{"formula": "Cl2 Se1 Zn2", "sg": "P-3m1, trigonal", "case": "in the unit cell of Zn2SCl2", "xc": "HSE06+D3", "theoretical band gap [eV]": 1.37}
{"formula": "C1 N5 Ti4 V2", "sg": "P3m1, trigonal", "xc": "PBEsol", "theoretical band gap [eV]": 0.00}
{"formula": "Cd2 Hg2 S5 Zn1", "sg": "I-4m2, tetragonal", "case": "ε_biax = -1.5% in the (001) plane, all other strains zero", "xc": "r2SCAN", "theoretical band gap [eV]": 0.93}
{"formula": "SrNiSeO6", "sg": "P312", "case": "at 2 GPa", "xc": "LDA", "theoretical band gap [eV]": 1.20}
{"formula": "As1 Bi2 S1", "sg": "R-3m, rhombohedral", "xc": "optB88-vdW", "theoretical band gap [eV]": 0.00}
{"formula": "rhombohedral LiNbO3", "sg": "R3c, rhombohedral", "case": "(0001) biaxial strain, ε = +2%", "xc": "HSE06", "theoretical band gap [eV]": 4.98, "experiment": "unstrained LiNbO3 (trigonal, R3c): band gap 4.0 eV"}
{"formula": "FeInF6", "sg": "R-3", "xc": "LDA+U", "remark": "not the ground state", "theoretical band gap [eV]": 2.76}
{"formula": "Mo3 S4 Te4 Ti1", "sg": "P3m1, trigonal", "case": "uniaxially strained by +1% along [11-20], zero transverse strain", "xc": "r2SCAN+D3(BJ)", "theoretical band gap [eV]": 0.00}